formula	space group	system	functional	remark	result
hydrogen-terminated silicon (111) with one Si-H bond per top-layer atom	-	etch step (*Si)3Si(OCH3) + H2O(g) → (*Si)2Si(OCH3)(OH) + *SiH (H2O breaking the Si-Si back bond), cell area 1.15 nm²	HSE06-D3(BJ)//r2SCAN+rVV10	r2SCAN+rVV10 missed its lab check on barriers	reaction barrier measured from the adsorbed initial state 2.02 eV; relative TS energy (separated reactants = 0) 1.75 eV; backward barrier 1.66 eV
aqueous-phase Si-H bond rupture in the silicon model SiH2(SiH3)-H by H3O⁺-driven acid hydrolysis	-	3 additional explicit water molecules, 1 M etchant, direct pathway without adduct formation	ωB97M-V/C-PCM//B3LYP-D4	this method missed its lab check; probably too high, as the hydronium must stay beside the bond	Gibbs free energy barrier at 25 °C (largest rise from the reactants or any preceding minimum) 132.8 kJ mol⁻¹; log₁₀(k_TST/s⁻¹) per bond (25 °C, [etchant] = 1 M) -10.5
NiSi2	Fm-3m	free-standing 0.62 nm thick (111) film, 6 atomic layers, both faces Si-terminated and cut 0.78 Å above the next Ni layer, with 8 H atoms/nm² adsorbed in an ordered layer on the top face, 300 K, current along [10-1]	r²SCAN	not checked against measurements; magnetic here, unlike the bulk, perhaps spuriously	ballistic Landauer conductance per width 4.63 G₀/nm; specific ballistic conductance G_b/A 0.578 ×10¹⁵ S/m²; conductivity relative to bulk at the same constant relaxation time 1.02
amorphous Ga-Zn oxide (Ga:Zn = 5:1)	-	O atom (neighbours Ga at 1.85 Å (which has 5 O), Ga at 1.90 Å (3 O), Zn at 1.97 Å (5 O); 3.24 Å from the defect) at an O vacancy (charge 0; the missing O was bonded to 3 Ga; nearest metals Ga at 1.5 Å, Ga at 1.7 Å, Ga at 2.9 Å, Ga at 3.0 Å and Zn at 3.5 Å)	HSE06 ΔSCF on r2SCAN geometries	not checked against measurements; a learned potential made the glass	O 1s chemical shift in binding energy, referenced to the average of all O sites in the defect-free film -0.69 eV
amorphous In-Ga-Zn oxide (In:Ga:Zn = 1:3:6)	-	Zn atom (bonded to 4 O; to 5 O without the defect; 2.39 Å from the defect) at an O vacancy (charge 0; the missing O was bonded to 2 Ga and 1 Zn; nearest metals Ga at 1.0 Å, Ga at 2.0 Å, Zn at 2.4 Å, Zn at 3.1 Å and Zn at 3.6 Å)	LAK on r2SCAN geometries	such values missed their lab check; a learned potential made the glass	⁶⁷Zn NQCC (C_Q) -17.3 MHz
CH3 adsorbed on Co/Si-terminated CoSi(100) precovered with 13.7 Si per nm²	-	1.17 nm² cell	RPBE//rev-vdW-DF2	the same calculation in rev-vdW-DF2 missed its lab check on clean surfaces	E_ads (negative if bound) -2.58 eV; change in adsorption energy relative to the clean surface (positive = weaker binding) -0.80 eV
amorphous oxide with a metal composition of In:Ga:Zn = 5:1:3	-	Zn atom (bonded to 4 O; 3.87 Å from the defect) at an O vacancy (charge +2; the missing O was bonded to 1 In, 1 Ga and 1 Zn; nearest metals Ga at 1.8 Å, Zn at 2.1 Å, In at 2.4 Å, Zn at 3.3 Å and In at 3.4 Å)	HSE06 on r2SCAN geometries	such values missed their lab check; a learned potential made the glass	⁶⁷Zn NQCC (C_Q) -19.0 MHz
tetragonal SrTiO3(001) (SrO termination), clean at the outset, after O→F exchange of 0.8 O per nm² with 2 F per O removed	-	1.21 nm² supercell	r2SCAN+rVV10	-	pre-modification mean Bader charge of surface Sr that becomes bonded to 1 added F 1.61 e; mean net atomic charge (Bader) after modification, surface Sr with 1 added F neighbors 1.64 e; ⟨d(Sr–O)⟩ of the intact back bonds before modification for surface Sr bonded to 1 of the added F atoms 2.667 angstrom; d_bb(Sr–O), mean over intact back bonds, after modification, surface Sr bonded to 1 added F 2.702 angstrom
dissociation of adsorbed CH2CH into adsorbed CH2C and H on the Hf/N-terminated HfN(100) surface	-	-	rev-vdW-DF2	this method missed its lab check	activation energy (E_a) relative to the adsorbed reactant state 1.21 eV
aqueous oxidation of the Si-Sb bond of Si(OH)3-SbH2 (a cluster model of antimony-doped silicon) by H2O2	-	stepwise oxidative pathway, 1 M etchant, 3 added explicit waters	r2SCAN-D4/SMD//B3LYP-D4	this method missed its lab check	Gibbs free energy barrier at 25 °C (largest rise from the reactants or any preceding minimum) 53.6 kJ mol⁻¹; log₁₀(k_TST/s⁻¹) per bond (25 °C, [etchant] = 1 M) 3.4
bare Mo(110)	-	surface Mo atom (bonded to 10 Mo, and to N and Si of the adsorbate; 0.1 Å above the adsorbate-free surface's top heavy atom; one of 2 alike) beside intact adsorbed SiH2(NEt2)2, coverage 0.65 per nm²	r2SCAN on r2SCAN+rVV10 geometries	at best metastable, as a reacted form is lower	ground-state Bader charge of Mo 0.21 e; net Bader charge of the core-ionized molybdenum atom, core-hole charge included -0.24 e
(110) RuAl with 4.0 Cl nm⁻² on its terrace	-	etch step *RuCl + *Cl → RuCl2(g) (the Ru is an adatom, and takes Cl from the terrace), 1.00 nm² supercell	rev-vdW-DF2//r2SCAN+rVV10	not checked against measurements; its electronic state is in doubt; r2SCAN+rVV10's magnetism here may be an artefact	E_a 0.81 eV